Computed values

Compound	Symmetry	Theory	E<sub>form</sub> [eV atom⁻¹]
Al<sub>4</sub>As<sub>3</sub>GaSb<sub>2</sub>	#119	HSE06 hybrid DFT	-0.46